{"formula": "Ru2Si", "sg": "Pnma, orthorhombic", "case": "isolated [010] nanowire with a diameter of 0.61 nm, made, wire stoichiometry Ru6Si3, 9 atoms in the 1D unit cell, temperature 300 K, axial current flow", "xc": "DFT-r2SCAN", "remark": "not checked against measurements; magnetic here, unlike the bulk, perhaps spuriously; a lower magnetic state may have been missed", "ballistic conductance (Fermi level shifted by -0.2 eV) [G₀]": 3.09, "ballistic conductance (Fermi level shifted by -0.1 eV) [G₀]": 2.33, "ballistic conductance (Fermi level shifted by +0.1 eV) [G₀]": 2.28, "ballistic conductance (Fermi level shifted by +0.2 eV) [G₀]": 2.24}
{"formula": "near-interface O interstitial in SiO2/Si(001)", "case": "1.3 Å into the Si from interface 1, bonded to 2 Si at charge 0", "xc": "HISS", "remark": "one site in one model; shallow levels aren't counted; the defect moves or rebonds away from this site", "stable charge across the gap of Si [e]": 0.00}
{"formula": "transition state in the aqueous oxidation of the Ge-H bond of Ge(GeH3)3-H (a cluster model of germanium) by ClO⁻", "case": "3 further explicit waters, etchant at 1 mol/L, one-step oxidation; at this point: Ge-O forms, H-O forms, Ge-H breaks and O-Cl breaks", "xc": "B3LYP-D4/C-PCM", "Ge-H distance (bond to the leaving group) [Å]": 1.636, "magnitude of the imaginary frequency [cm-1]": 623, "Ge-O distance (forming bond) [Å]": 2.982, "angle between the forming bond and the bond to the leaving group [degrees]": 1}
{"formula": "reaction of MoBr4 with CH3OH to form Mo(CH3O)Br3 and HBr in the gas phase", "xc": "transition-state theory with Eckart tunneling on PBE0-D3(BJ)//ωB97X-D3(BJ)", "remark": "the same calculation in ωB97M-V missed its lab check on rates", "log10 of the rate constant in cm³ molecule⁻¹ s⁻¹ (100 °C, high-pressure limit)": -15.5, "log10 of the rate constant in cm³ molecule⁻¹ s⁻¹ (200 °C, high-pressure limit)": -15.1, "log10 of the rate constant in cm³ molecule⁻¹ s⁻¹ (300 °C, high-pressure limit)": -14.8, "log10 of the rate constant in cm³ molecule⁻¹ s⁻¹ (400 °C, high-pressure limit)": -14.6}